{"compound": "Ba2Ge5Si", "space_group": "Amm2", "method": "r2SCAN+rVV10", "net transport spin polarization along the majority-spin direction [%]": 0.0, "rms group velocity of electrons at the Fermi energy [10⁵ m/s]": 9.96, "smallest unscreened plasma frequency for any polarisation direction [eV]": 2.69, "ρ × λ [10⁻¹⁶ Ω m²]": 16.8, "resistivity–mean free path product along the most favorable axis [10⁻¹⁶ Ω m²]": 7.8, "resistivity scaling figure of merit ρ_0 × λ (worst axis) [10⁻¹⁶ Ω m²]": 40.6}